Simulation summary

* SrCaRu2SiGe [P4mm]: TPSS (remark: doubtful: it includes the strain energy of another functional's geometry) energy of mixing from SrCaRu2Ge2 and SrCaRu2Si2 in the P4mm structure -3.883 meV/atom